Relaxed structures from a DFT study of these cases:
- an O vacancy with added H near the interface of amorphous HfO2 on amorphous Al2O3
- an O vacancy near the interface of amorphous HfO2 on amorphous Al2O3

They can include metastable forms and reference structures, such as a clean host or a free molecule. Learned potentials proposed many of the starting structures, and made any amorphous part.

A periodic cell (Al52HHf40O157, charge +2, net moment 1 μB), relaxed in r2SCAN:
250
Lattice="11 0 0 0 11 0 0 0 23.3476" pbc="T T T"
O 0.724 4.487 0.097
Hf 0.05 6.525 0.185
Hf 1.134 9.438 0.292
Hf 4.637 2.2 0.43
O 2.338 0.12 0.487
O 9.592 3.083 0.475
O 3.872 5.362 0.529
O 7.042 7.262 0.454
Hf 8.111 1.808 0.806
Hf 8.057 8.845 1.043
Hf 4.444 9.973 1.041
O 9.97 8.113 1.058
O 1.438 7.592 1.448
O 8.524 10.93 1.372
O 7.439 5.003 1.506
O 4.362 7.732 1.462
O 0.805 1.867 1.559
O 6.276 9.741 1.713
O 4.412 0.993 1.982
O 5 3.622 2.042
Hf 5.371 5.729 1.956
Hf 10.998 3.703 2.061
O 10.259 5.704 2.064
O 0.566 9.951 2.177
O 3.18 9.832 2.615
Hf 1.953 0.527 2.663
O 6.981 1.679 2.682
O 1.679 4.193 2.874
Hf 10.862 8.054 2.988
O 8.454 8.944 3.112
Hf 8.456 5.369 3.192
Hf 2.932 7.904 3.242
Hf 7.399 10.732 3.244
O 3.923 6.088 3.366
O 6.737 6.648 3.433
O 9.513 3.513 3.478
Hf 5.078 2.339 3.598
O 3.188 1.611 3.988
O 1.26 6.757 4.046
O 7.15 4.103 4.197
O 8.883 0.648 4.302
O 0.878 0.716 4.364
Hf 2.575 4.946 4.41
O 9.404 6.91 4.38
O 6.135 9.809 4.516
O 4.433 3.967 4.695
Hf 7.552 7.932 4.869
O 0.057 8.951 4.878
Hf 8.347 2.512 4.952
O 3.492 8.492 5.056
O 6.293 1.923 5.334
Hf 10.374 10.774 5.461
O 1.807 3.4 5.554
O 8.637 9.465 5.718
Hf 2.254 1.412 5.83
Hf 5.996 4.617 5.855
Hf 0.229 7.141 5.909
O 7.438 6.128 6.095
Hf 4.758 9.587 6.075
O 4.098 0.551 6.211
O 10.003 1.97 6.152
O 10.523 5.176 6.161
O 2.034 5.898 6.26
O 6.452 8.435 6.604
O 7.768 3.653 6.702
O 4.752 6.226 6.657
O 1.236 10.878 6.677
H 5.424 6.926 6.823
Hf 0.97 4.156 7.242
O 4.972 3.549 7.294
Hf 8.865 5.307 7.318
Hf 5.695 1.544 7.436
O 1.264 8.141 7.374
O 7.757 0.945 7.526
Hf 7.761 9.856 7.48
O 9.898 10.556 7.539
O 9.701 7.237 7.581
O 1.676 2.32 7.81
Hf 2.958 6.987 7.837
O 5.799 10.505 7.847
O 3.842 8.831 7.904
Hf 9.595 1.66 8.111
O 10.148 3.754 8.273
Hf 0.721 9.905 8.348
O 1.68 5.464 8.607
O 3.955 1.073 8.789
Hf 4.83 4.154 9.23
O 6.104 2.474 9.269
O 8.539 5.576 9.319
O 4.481 6.131 9.293
O 8.369 9.242 9.284
O 0.046 0.805 9.411
Hf 4.34 10.123 9.465
Hf 2.217 1.732 9.706
Hf 9.476 7.476 9.687
O 2.183 10.448 9.693
O 3.089 3.678 9.885
O 0.082 8.696 9.897
O 8.945 2.214 9.966
O 2.42 7.416 10.012
O 5.815 8.579 10.055
O 0.707 3.718 10.456
Hf 9.57 4.059 10.451
Hf 1.803 5.507 10.633
O 5.873 10.988 10.578
O 10.671 6.107 10.854
Hf 4.54 7.317 10.953
Hf 7.323 9.638 11.036
Hf 5.625 1.856 11.18
O 5.486 3.993 11.155
Hf 10.153 0.927 11.347
O 3.693 1.507 11.335
O 3.682 9.151 11.304
O 8.495 7.865 11.414
Hf 1.578 9.056 11.403
O 1.263 1.475 11.65
O 8.213 0.383 11.767
O 8.239 4.495 11.953
O 3.275 5.971 12.02
O 6.188 6.601 12.035
O 10.943 10.156 12.078
O 10.15 2.803 12.152
Al 0.865 3.205 12.189
Al 6.533 4.875 12.168
Al 10.743 6.371 12.668
O 1.142 7.5 12.707
Al 2.719 1.262 12.817
O 0.788 4.92 12.833
Al 7.59 7.377 12.932
O 6.412 2.025 12.981
O 7 9.122 12.969
O 2.103 10.435 13.157
O 2.228 2.987 13.346
Al 8.061 1.326 13.426
O 9.136 6.34 13.499
Al 2.816 6.579 13.645
O 9.825 0.768 13.656
O 4.167 0.677 13.784
Al 0.321 10.683 13.849
O 6.689 4.726 13.902
Al 8.45 4.561 13.979
O 3.544 8.185 13.954
Al 3.536 9.99 14.226
O 8.64 2.829 14.322
O 4.412 5.919 14.486
O 7.106 0.384 14.634
Al 5.576 1.384 14.59
Al 1.597 4.071 14.68
O 6.807 7.392 14.725
Al 6.898 9.623 14.675
O 0.91 1.21 14.809
Al 10.249 2.143 14.868
Al 4.927 7.585 15.012
Al 5.453 4.694 15.128
O 1.966 5.821 15.053
O 10.855 3.892 15.185
O 5.184 9.492 15.205
O 10.838 9.652 15.188
O 5.215 2.968 15.351
O 8.287 9.157 15.662
O 8.457 5.247 15.777
O 2.921 10.62 15.771
Al 8.251 7.311 15.908
Al 2.2 1.254 16.032
O 2.378 3.135 15.99
O 10.035 7.084 16.172
O 9.71 1.241 16.304
Al 9.346 10.439 16.335
Al 10.262 5.2 16.401
Al 0.087 8.475 16.486
O 5.205 0.834 16.577
O 4.382 7.444 16.689
Al 2.244 6.235 16.811
O 5.898 4.943 16.882
Al 4.361 10.275 16.877
Al 5.491 2.475 17.066
O 1.653 7.914 17.145
O 7.241 2.84 17.334
Al 7.671 4.653 17.309
O 0.718 5.492 17.354
Al 8.554 1.69 17.533
O 7.41 7.193 17.495
O 8.042 0.014 17.597
O 10.366 9.706 17.612
O 2.513 1.486 17.735
Al 2.555 3.339 17.766
Al 5.683 7.706 17.822
O 9.569 4.335 17.866
O 3.21 5.163 17.85
O 5.641 9.473 17.949
O 3.082 10.053 18.217
O 4.412 3.126 18.351
Al 4.914 5.008 18.419
Al 2.182 8.657 18.672
Al 7.03 10.204 18.74
O 1.168 3.533 18.915
Al 0.155 5.05 19.036
O 9.15 2.058 19.122
O 7.635 5.116 19.055
O 5.353 6.624 19.154
Al 10.697 10.363 19.224
Al 2.683 0.479 19.261
Al 8.066 6.933 19.256
O 9.8 6.814 19.442
O 0.86 0.614 19.533
O 7.729 8.805 19.526
Al 8.813 3.826 19.563
O 0.708 8.975 19.63
O 6.696 0.438 20.039
O 1.145 6.204 20.027
O 3.054 7.902 19.984
Al 0.978 2.294 20.158
O 5.312 4.432 20.189
O 2.738 1.998 20.259
Al 3.958 3.216 20.388
Al 0.047 7.544 20.412
O 9.427 10.782 20.356
Al 8.262 1.286 20.505
O 10.253 4.233 20.51
O 3.729 10.633 20.586
O 7.826 3.034 20.841
Al 2.706 6.298 20.844
Al 5.762 6.056 20.915
O 7.325 6.921 20.99
Al 5.278 0.274 21.233
O 2.983 4.523 21.179
Al 7.262 8.653 21.229
Al 3.978 8.886 21.164
O 5.053 2.22 21.396
O 5.681 9.359 21.437
Al 6.37 3.435 21.639
O 4.39 6.939 21.707
O 0.424 2.395 21.856
O 0.129 8.057 22.122
Al 9.501 10.633 22.113
O 8.441 1.019 22.289
Al 10.335 3.855 22.308
O 6.384 5.044 22.323
O 8.408 9.282 22.4
O 2.035 6.377 22.561
O 9.423 5.518 22.71
O 0.077 10.914 22.779
O 3.165 8.879 22.858
O 5.089 0.327 23.006
Al 2.521 4.526 22.951
Al 1.277 1.488 23.193
O 2.776 2.748 23.242
Al 7.726 5.745 23.217
O 6.558 2.689 23.315
Al 3.531 7.079 23.343

A periodic cell (Al52HHf40O157, charge +3), relaxed in r2SCAN:
250
Lattice="11 0 0 0 11 0 0 0 23.3476" pbc="T T T"
O 0.759 4.475 0.115
Hf 0.082 6.502 0.173
Hf 1.156 9.426 0.309
Hf 4.657 2.224 0.397
O 2.384 0.097 0.531
O 9.653 3.066 0.51
O 3.863 5.362 0.476
O 7.079 7.205 0.507
Hf 8.154 1.814 0.793
Hf 4.476 9.967 0.964
O 10.047 8.139 1.112
Hf 8.083 8.818 1.051
O 4.42 7.745 1.319
O 1.56 7.557 1.412
O 8.566 10.923 1.41
O 7.558 4.941 1.487
O 0.905 1.857 1.627
O 6.298 9.737 1.685
Hf 5.487 5.716 1.782
O 4.388 1.043 1.988
O 5.071 3.648 1.972
Hf 0.101 3.724 2.094
O 10.338 5.736 2.088
O 0.787 9.827 2.302
Hf 2.128 0.541 2.691
O 7.049 1.674 2.715
O 3.376 9.809 2.673
O 1.747 4.244 2.921
Hf 3.06 7.819 2.998
Hf 10.892 7.939 3.017
O 8.417 8.932 3.125
Hf 8.444 5.33 3.245
O 4.048 6.107 3.24
Hf 7.406 10.724 3.208
O 6.753 6.631 3.265
O 9.613 3.509 3.532
Hf 5.147 2.413 3.555
O 1.486 6.897 3.923
O 3.268 1.698 4.054
O 7.16 3.968 4.103
O 9.47 6.939 4.242
O 0.988 0.799 4.391
O 8.847 0.502 4.468
Hf 2.71 5.02 4.455
O 6.186 9.794 4.548
O 4.512 4.05 4.65
Hf 7.396 7.894 4.767
O 0.069 9.008 4.778
Hf 8.439 2.462 4.901
O 3.679 8.309 4.969
O 6.269 2.016 5.364
Hf 10.538 10.835 5.44
H 3.402 7.461 5.479
O 1.763 3.576 5.6
O 7.574 6.01 5.686
O 8.802 8.986 5.843
Hf 2.306 1.515 5.896
Hf 6.135 4.358 5.888
Hf 10.344 7.542 6.133
Hf 4.811 9.55 6.15
O 4.094 0.477 6.21
O 10.117 2.025 6.193
O 3.01 6.2 6.203
O 10.378 5.513 6.407
O 7.94 3.507 6.612
O 6.422 8.346 6.573
O 1.291 10.921 6.709
O 4.759 3.334 7.16
Hf 0.637 4.065 7.208
Hf 5.636 1.448 7.406
O 0.878 8.155 7.361
O 9.868 10.538 7.441
O 7.705 0.801 7.451
Hf 8.493 5.319 7.538
Hf 7.796 9.67 7.536
O 1.608 2.347 7.818
O 6.407 5.251 7.792
O 9.126 7.393 7.803
O 3.663 8.873 7.839
Hf 2.587 7.146 7.913
O 5.784 10.38 7.864
Hf 9.418 1.647 8.122
O 9.931 3.758 8.334
O 1.467 5.428 8.378
Hf 0.654 10.032 8.433
O 3.961 1.038 8.805
Hf 5.047 4.289 8.944
O 6.144 2.482 9.12
O 4.096 6.142 9.298
O 10.914 0.794 9.376
O 8.334 9.393 9.417
O 8.521 5.596 9.542
Hf 4.278 10.085 9.486
Hf 2.261 1.844 9.707
O 3.172 3.727 9.694
O 2.151 10.497 9.74
Hf 9.417 7.487 9.902
O 10.979 8.796 9.934
O 8.88 2.204 10.008
O 2.114 7.419 9.996
O 5.761 8.565 10.036
Hf 2.039 5.36 10.385
O 0.768 3.747 10.486
Hf 9.558 4.068 10.538
O 5.763 0.011 10.62
Hf 5.594 1.958 11.01
O 5.555 4.102 10.957
O 10.625 6.109 10.958
Hf 4.546 7.267 10.966
Hf 7.226 9.696 11.113
O 3.679 1.678 11.327
O 3.608 9.053 11.262
Hf 10.139 0.901 11.355
O 8.411 7.947 11.525
Hf 1.5 8.989 11.451
O 1.258 1.479 11.602
O 8.19 0.373 11.807
O 8.231 4.476 12.029
O 3.196 6.008 11.994
O 10.157 2.778 12.142
O 6.167 6.594 12.058
O 10.93 10.159 12.131
Al 0.867 3.21 12.227
Al 6.517 4.853 12.166
Al 10.758 6.325 12.749
Al 2.709 1.253 12.783
O 6.443 2.146 12.804
O 1.108 7.521 12.847
O 0.716 4.848 13.012
Al 7.523 7.398 13.022
O 6.862 9.142 13.037
O 2.102 10.462 13.198
Al 8.082 1.374 13.402
O 2.217 2.945 13.378
O 9.093 6.354 13.542
Al 2.749 6.618 13.648
O 4.221 0.66 13.665
O 9.809 0.783 13.673
O 6.612 4.659 13.915
Al 0.309 10.701 13.898
Al 8.397 4.58 14.022
O 3.558 8.208 13.959
Al 5.586 1.551 14.274
O 8.624 2.845 14.328
Al 3.562 10.024 14.263
O 4.369 5.883 14.463
O 7.001 0.497 14.584
Al 1.536 4.111 14.683
Al 6.824 9.733 14.716
O 6.762 7.328 14.757
O 0.863 1.22 14.872
Al 10.22 2.15 14.923
Al 4.9 7.55 15.02
O 1.942 5.856 15.079
Al 5.376 4.64 15.154
O 10.806 9.654 15.217
O 10.826 3.866 15.285
O 5.157 9.506 15.3
O 5.189 2.848 15.407
O 8.223 9.186 15.643
O 8.427 5.231 15.808
O 3.024 10.786 15.777
Al 8.21 7.316 15.918
O 2.378 3.199 15.995
Al 2.175 1.337 16.052
O 9.986 7.09 16.201
O 9.646 1.222 16.32
Al 10.245 5.207 16.439
Al 9.324 10.42 16.366
Al 0.06 8.462 16.5
O 4.309 7.348 16.681
Al 2.268 6.264 16.824
O 5.848 4.91 16.892
Al 4.336 10.298 16.991
O 1.627 7.929 17.15
O 5.277 0.738 17.241
Al 5.492 2.41 17.163
Al 7.635 4.667 17.337
O 7.236 2.856 17.368
O 0.718 5.513 17.369
O 7.366 7.164 17.5
Al 8.502 1.658 17.559
O 10.343 9.685 17.637
O 8.018 10.975 17.62
O 2.463 1.546 17.755
Al 2.518 3.389 17.782
Al 5.619 7.624 17.815
O 9.574 4.37 17.924
O 3.181 5.184 17.913
O 5.536 9.346 18.028
O 2.975 10.068 18.21
O 4.381 3.158 18.408
Al 4.891 4.978 18.447
Al 2.122 8.661 18.682
Al 6.901 10.22 18.709
O 1.154 3.545 18.95
Al 0.135 5.046 19.037
O 9.131 2.042 19.132
O 7.616 5.119 19.087
Al 2.666 0.501 19.249
O 5.333 6.577 19.176
Al 10.681 10.366 19.234
Al 8.029 6.956 19.267
O 0.841 0.619 19.547
O 9.752 6.848 19.488
O 7.661 8.826 19.524
Al 8.808 3.819 19.578
O 0.682 8.983 19.674
O 1.104 6.215 20.027
O 3.044 7.895 19.951
O 6.698 0.415 20.087
Al 0.974 2.292 20.176
O 5.349 4.404 20.246
O 2.73 1.979 20.295
Al 3.962 3.193 20.367
Al 0.014 7.552 20.436
O 9.436 10.768 20.393
Al 8.265 1.264 20.521
O 10.252 4.208 20.538
O 3.75 10.626 20.558
Al 2.692 6.283 20.777
O 7.838 3.023 20.873
Al 5.764 6.048 20.931
O 7.312 6.934 21.03
O 2.982 4.516 21.135
Al 3.973 8.883 21.123
Al 5.275 0.281 21.232
Al 7.247 8.682 21.226
O 5.045 2.22 21.421
O 5.659 9.352 21.526
Al 6.368 3.446 21.629
O 4.378 6.938 21.672
O 0.443 2.371 21.889
Al 9.526 10.615 22.137
O 0.127 8.069 22.16
O 8.472 1.006 22.314
Al 10.365 3.823 22.32
O 6.377 5.048 22.387
O 8.412 9.267 22.425
O 2.015 6.358 22.504
O 9.476 5.514 22.71
O 3.123 8.882 22.816
Al 2.531 4.516 22.903
O 0.081 10.913 22.87
O 5.119 0.354 23.012
Al 1.308 1.486 23.232
O 2.788 2.743 23.231
Al 7.787 5.724 23.197
O 6.594 2.678 23.311
Al 3.505 7.066 23.265

A periodic cell (Al52HHf40O157, charge +3), relaxed in r2SCAN:
250
Lattice="11 0 0 0 11 0 0 0 23.3476" pbc="T T T"
O 0.75 4.468 0.097
Hf 0.083 6.494 0.191
Hf 1.173 9.426 0.317
Hf 4.653 2.209 0.398
O 2.382 0.104 0.516
O 9.645 3.069 0.505
O 3.876 5.361 0.493
O 7.03 7.206 0.494
Hf 8.148 1.806 0.79
Hf 4.465 9.959 0.991
O 9.967 8.065 1.139
Hf 8.048 8.81 1.067
O 4.415 7.751 1.376
O 8.555 10.916 1.402
O 7.57 4.959 1.477
O 1.495 7.572 1.476
O 0.865 1.831 1.598
O 6.285 9.739 1.73
Hf 5.503 5.723 1.778
O 4.395 1.028 1.99
O 5.081 3.634 1.968
Hf 0.068 3.69 2.062
O 10.359 5.692 2.097
O 0.704 9.863 2.274
O 3.292 9.815 2.639
Hf 2.091 0.542 2.679
O 7.065 1.684 2.714
O 1.798 4.166 2.803
Hf 10.909 7.948 2.985
O 8.43 8.958 3.141
Hf 8.46 5.339 3.234
Hf 3.126 7.841 3.184
Hf 7.425 10.741 3.223
O 4.079 6.085 3.253
O 6.777 6.652 3.257
Hf 5.14 2.394 3.549
O 9.619 3.499 3.531
O 3.244 1.686 4.036
O 1.527 6.81 3.995
O 7.175 3.986 4.105
O 9.486 6.944 4.217
Hf 2.678 4.973 4.313
O 0.958 0.803 4.384
O 8.861 0.526 4.501
O 4.501 4.014 4.63
O 6.227 9.821 4.572
Hf 7.405 7.914 4.766
O 0.107 8.99 4.758
Hf 8.441 2.485 4.919
O 3.686 8.379 4.999
O 6.264 2.026 5.357
Hf 10.543 10.793 5.43
O 1.756 3.59 5.562
O 7.58 6.031 5.683
O 8.837 8.986 5.849
Hf 2.299 1.502 5.878
Hf 6.124 4.391 5.862
Hf 10.348 7.511 6.102
Hf 4.785 9.518 6.124
O 4.08 0.485 6.216
O 10.144 2.121 6.232
O 10.355 5.484 6.363
O 3.297 5.873 6.363
O 7.913 3.526 6.617
O 6.441 8.364 6.579
O 1.283 10.908 6.694
H 3.4 4.994 6.766
O 4.75 3.37 7.162
Hf 0.573 4.011 7.151
O 0.899 8.156 7.303
O 7.702 0.833 7.419
Hf 5.622 1.451 7.39
O 9.859 10.575 7.437
Hf 8.479 5.334 7.542
Hf 7.781 9.706 7.522
O 1.627 2.346 7.796
O 6.403 5.28 7.778
O 9.174 7.363 7.799
Hf 2.586 7.201 7.881
O 3.682 8.882 7.872
O 5.792 10.409 7.893
Hf 9.401 1.667 8.126
O 1.492 5.396 8.271
O 9.904 3.79 8.361
Hf 0.64 10.053 8.432
O 3.97 1.048 8.822
Hf 5.101 4.297 8.96
O 6.152 2.48 9.119
O 4.113 6.133 9.32
O 10.919 0.814 9.368
O 8.32 9.391 9.396
Hf 4.288 10.092 9.492
O 3.207 3.72 9.647
O 8.476 5.611 9.555
Hf 2.266 1.849 9.697
O 2.145 10.51 9.733
O 2.079 7.415 9.855
Hf 9.403 7.489 9.896
O 10.97 8.805 9.917
O 8.888 2.213 10.018
O 5.773 8.573 10.05
Hf 2.09 5.354 10.281
O 0.802 3.778 10.478
Hf 9.558 4.098 10.541
O 5.746 0.006 10.669
Hf 5.587 1.958 11.011
O 5.561 4.106 10.974
O 10.594 6.115 10.956
Hf 4.583 7.26 10.975
Hf 7.239 9.708 11.116
O 3.58 9.015 11.232
O 3.671 1.705 11.333
Hf 10.143 0.934 11.355
Hf 1.482 9.001 11.436
O 8.416 7.965 11.528
O 1.257 1.501 11.598
O 8.194 0.387 11.805
O 3.155 6.042 11.948
O 8.236 4.481 12.04
O 10.173 2.811 12.131
O 6.183 6.591 12.069
O 10.931 10.175 12.117
Al 0.882 3.248 12.221
Al 6.525 4.848 12.184
Al 10.749 6.332 12.743
Al 2.701 1.27 12.786
O 6.436 2.15 12.807
O 1.094 7.536 12.824
O 0.696 4.862 13.044
Al 7.532 7.409 13.028
O 6.861 9.148 13.037
O 2.099 10.467 13.185
Al 8.077 1.38 13.403
O 2.216 2.964 13.382
O 9.088 6.367 13.547
Al 2.734 6.622 13.629
O 4.208 0.669 13.671
O 9.815 0.799 13.66
O 6.617 4.662 13.929
O 3.55 8.21 13.949
Al 0.307 10.707 13.893
Al 8.402 4.587 14.03
Al 5.579 1.553 14.279
O 8.627 2.849 14.326
Al 3.553 10.027 14.261
O 4.364 5.884 14.435
O 6.998 0.5 14.583
Al 1.526 4.12 14.692
Al 6.818 9.735 14.718
O 6.757 7.334 14.759
O 0.864 1.223 14.87
Al 10.22 2.155 14.926
Al 4.892 7.551 15.011
O 1.943 5.868 15.081
Al 5.367 4.646 15.153
O 10.803 9.657 15.211
O 10.822 3.866 15.305
O 5.147 9.507 15.293
O 5.181 2.856 15.405
O 8.219 9.187 15.643
O 8.427 5.237 15.812
O 3.007 10.776 15.779
Al 8.209 7.316 15.919
O 2.372 3.202 16
Al 2.172 1.337 16.056
O 9.987 7.095 16.204
O 9.634 1.218 16.312
Al 9.32 10.417 16.368
Al 10.243 5.212 16.45
Al 0.063 8.466 16.498
O 4.312 7.343 16.675
Al 2.264 6.269 16.828
O 5.841 4.912 16.893
Al 4.33 10.297 16.988
O 5.263 0.744 17.211
Al 5.484 2.415 17.16
O 1.628 7.935 17.157
Al 7.629 4.669 17.337
O 7.23 2.856 17.368
O 0.713 5.526 17.384
O 7.367 7.16 17.503
Al 8.493 1.652 17.557
O 10.345 9.686 17.636
O 8.014 10.968 17.625
O 2.456 1.544 17.759
Al 2.514 3.39 17.786
Al 5.619 7.621 17.813
O 9.566 4.372 17.927
O 3.177 5.186 17.914
O 5.54 9.347 18.021
O 2.977 10.064 18.219
O 4.374 3.157 18.409
Al 4.884 4.979 18.452
Al 2.12 8.659 18.696
Al 6.906 10.205 18.72
O 1.149 3.551 18.954
O 9.129 2.033 19.129
Al 0.129 5.055 19.052
O 7.607 5.114 19.089
O 5.332 6.581 19.181
Al 10.676 10.36 19.238
Al 2.662 0.498 19.256
Al 8.027 6.945 19.274
O 0.835 0.614 19.547
O 9.752 6.84 19.499
O 7.658 8.809 19.533
Al 8.799 3.811 19.573
O 0.675 8.976 19.683
O 3.035 7.891 19.97
O 6.694 0.407 20.088
O 1.095 6.209 20.068
Al 0.963 2.289 20.17
O 5.336 4.404 20.247
O 2.719 1.98 20.299
Al 3.95 3.195 20.379
O 9.426 10.752 20.394
Al 8.263 1.255 20.521
O 10.238 4.205 20.534
Al 0.007 7.551 20.459
O 3.74 10.621 20.57
Al 2.686 6.288 20.815
O 7.828 3.012 20.865
Al 5.755 6.044 20.938
O 7.315 6.919 21.047
Al 3.971 8.877 21.138
Al 5.271 0.27 21.238
O 2.978 4.52 21.159
Al 7.244 8.669 21.237
O 5.036 2.213 21.423
O 5.659 9.345 21.516
Al 6.362 3.437 21.629
O 4.377 6.938 21.692
O 0.429 2.366 21.88
Al 9.522 10.6 22.142
O 0.124 8.071 22.186
O 8.478 1 22.311
Al 10.36 3.828 22.31
O 6.37 5.035 22.387
O 8.402 9.258 22.44
O 2.025 6.371 22.551
O 9.473 5.517 22.708
O 3.136 8.875 22.839
O 0.089 10.895 22.849
Al 2.535 4.515 22.928
O 5.12 0.336 23.019
Al 1.3 1.474 23.21
O 2.784 2.739 23.24
Al 7.779 5.742 23.174
O 6.591 2.666 23.306
Al 3.524 7.071 23.307
